Calculated properties

Crystal  Space group  Case  Functional  EA [eV]
HfTi2SiO8  Imm2, no. 44  (010) surface, film thickness 9.7 Å  TM  5.5